Compound	Space group	Functional	Energy relative to the composition-weighted average of Ag2CdGeSeTe3 and Ag2CdGeSTe3 in their Ama2 forms [meV per atom]
Ag4Cd2Ge2SeSTe6	Pm	DFT (r2SCAN)	-0.543